[rev-vdW-DF2] MnBiO₃ (R3c): formation enthalpy = -1.61 eV per atom
[r²SCAN] W2Se3Te (P3m1) (remark: doubtful: it includes the strain energy of another functional's geometry): formation enthalpy = -0.45 eV per atom
[PBE] Fe₄Ba₃As₄ (Pmmm): formation enthalpy = -0.31 eV per atom
[PBE+U] V₂Fe₄O₉ (P2₁/c): formation enthalpy = -1.81 eV per atom